Simulation summary

compound & space group & system & method & density of states within about 0.2 eV of the Fermi level [states/eV per atom] & mean Fermi velocity [10⁵ m/s] \\
\hline
tetragonal Ag1 Nb1 & P4/mmm, No. 123 & +1.5% equibiaxial strain in (001) & optB88-vdW & 0.991 & 5.230 \\